Simulation summary

A Zn atom (bonded to 4 O; 2.77 Å from the defect) at interstitial H (charge +1; as a hydroxyl; nearest metals Zn at 2.6 Å, Ga at 2.7 Å, Zn at 2.8 Å, Zn at 2.8 Å and In at 2.9 Å) in a-In–Ga–Zn–O with cation ratio In:Ga:Zn = 5:1:6 was studied in r2SCAN (remark: such values missed their lab check; a learned potential made the glass), where its quadrupole coupling C_Q of ⁶⁷Zn equals 30.1 MHz and its field-gradient asymmetry η equals 0.56.

interstitial F in amorphous InGaZnO4 of low density (5.24 g/cm³) (at a site where it rests at charge -1 as a fluoride ion, with F bonded to Ga at 2.18 Å, In at 2.20 Å, In at 2.33 Å, Fermi level at the conduction band minimum, against ½F2) was studied in DD-PBE0 (remark: a learned potential made the glass; not checked against measurements; one site in one model), where its formation energy (charge -1) equals -3.32 eV.

Within PBEsol, Pt vacancy in PtAl2 in Fm-3m (remark: the same calculation in r2SCAN missed its lab check on diffusion in compounds) is found to have an effective formation energy (stoichiometric crystal at 300 °C) of 1.59 eV.

cyclo[C(CHCH2)CHCHCHCHCH]* → cyclo[C(CHCH)CHCHCHCHCH]* + H* on Ru(10-15) was studied in rev-vdW-DF2 (remark: this method missed its lab check), where its activation barrier from the adsorbed reactant equals 0.57 eV and its energy of the transition state relative to the gas-phase reactant equals -3.35 eV.

Within rev-vdW-DF2, the reaction Ru(cod)(CO)3(g) → Ru(s) + 13/2 C(s) + 3/2 CO2(g) + 3 CH4(g) (cod: 1,5-cyclooctadiene) (remark: this method missed its lab check, putting depositions too far uphill) is found to have an electronic reaction energy of -4.50 eV, a reaction free energy with each gas at 1 bar (200 °C) of -6.75 eV, a reaction free energy with each gas at 1 bar (300 °C) of -7.18 eV and a reaction free energy with each gas at 1 bar (400 °C) of -7.59 eV.

Within PBEsol (partly with r2SCAN force constants) + T-matrix and Boltzmann transport, a Mo_{Al} center in zinc-blende aluminum phosphide in F-43m, #216 (defect charge +1, spin moment 2 μB, phonon-electron scattering not included) (remark: the same calculation in r2SCAN missed its lab check on dopants that give free carriers; the defect's scattering is probably a little low; leaves out scattering by the defect's spin or reorientation) is found to have a threshold defect concentration (lowering the lattice thermal conductivity at 300 K by 10%) of 4.3e+18 cm⁻³ and a threshold defect concentration (lowering the lattice thermal conductivity at 300 K by 50%) of 8.9e+19 cm⁻³.

Within optB88-vdW//rev-vdW-DF2, the reaction AlH3(N(CH3)3)* → AlH3* + N(CH3)3* on Al/Ni-terminated NiAl(110) (remark: this method puts whole depositions too far uphill) is found to have a reaction energy (each species adsorbed separately) of 0.16 eV.

Within PBEsol, Ir1 Li1 in P-6m2, #187 (remark: not checked against measurements) is found to have a Fermi surface area summed over both spins of 38.6 Å⁻², a mean Fermi velocity of 8.17 ×10⁵ m/s and a density of states at the Fermi level of 0.587 states/(eV atom).